DFT results

We ran RPBE on rescaled r²SCAN geometries on decohesion at a (0001) layer of lithium atoms substituting for ruthenium in Ru (elemental ruthenium) (P6₃/mmc) (Γ_Li = 3.95 nm⁻² (1 per 4 primitive 2D cells), cell charge q = 0, cleaved between atomic planes spaced by 2.13 Å) (remark: the same calculation in r2SCAN missed its lab check) and found that its change in relaxed work of separation per Li atom (bulk-to-surface segregation energy, negative if embrittling) is -1.17 eV and its relative shift of the relaxed separation work from the pure-crystal value is -14.9 %.